Calculated properties

According to r²SCAN, ordered Mg$_{0.5}$Zn$_{1.5}$Pt in Cmmm has a cell volume per atom of 16 Å^3/atom.

According to MVS, CaLaPTe in R3m has an electron band mass of 0.40 m₀.

At the GGA-PBEsol level, KNaS in P6$_3$/mmc shows a cell volume per atom of 25 Å^3/atom.

According to r²SCAN, Ti$_6$NiAs$_2$ in P$\bar{6}$2m has an electrical resistivity at 300 K of 60 micro-ohm cm.

According to MS-PBEl, Fr$_2$KAsH$_2$F$_4$ in I4/mmm has a cell volume per atom of 22 Å^3/atom.

According to r²SCAN, VPdGa$_2$ in P4/mmm has a formation energy per atom of -0.4 eV/atom.

According to r2SCAN+D3(BJ)-ATM, YLuO3 in R32 has an electron band mass of 0.47 m₀.

At the r²SCAN level, BaCd$_2$ in Fd$\bar{3}$m (using the BaIn$_2$ cell parameters) (remark: doubtful) shows an electrical resistivity at 300 K of 118 micro-ohm cm.

According to r2SCAN+D3(BJ), CH$_4$ in C2/c (at p = 6 GPa) has a softest optical mode frequency at q = 0 (negative if unstable) of 141.5 cm⁻¹.

According to LAK, Be2Si2P3Sb in C2 has a m$_h$* (harmonic average over directions) of 0.297 m₀.

According to LDA, As$_3$P in P$\bar{1}$ has a calculated band gap E$_g$ of 0.0 eV.

At the r2SCAN+rVV10 level, AlBN2 in Cm (+1% biaxial strain in the (100) plane, other dimensions held) shows a strain energy per atom of 3.899 meV atom⁻¹ and a direction-averaged in-plane stress σ$_{ip}$ (positive for tension) of 7.326 GPa.

According to BEEF-vdW, SrLaAgIn in F-43m has a formation energy per atom of -0.4 eV/atom.

According to r²SCAN, Mg$_2$HgZnTe$_4$ in P$\bar{4}$m2 has a softest optical mode frequency at q = 0 (negative if unstable) of 23.71 cm⁻¹, a lattice thermal conductivity at 300 K, averaged over x, y and z of 1.909 W/m·K, a phonon thermal conductivity perpendicular to the c-axis at 300 K of 2.374 W/m·K, a lattice contribution to the c-axis thermal conductivity at 300 K of 0.980 W/m·K and an isotopically pure lattice thermal conductivity κ$_{pure}$ at 300 K, averaged over x, y and z of 1.954 W/m·K.

According to r²SCAN, BaPdO$_3$ in P6$_3$mc has a cell volume per atom of 15 Å^3/atom.

According to GGA-PBEsol, AlGeSi$_6$ in R3 has a cell volume per atom of 19 Å^3/atom.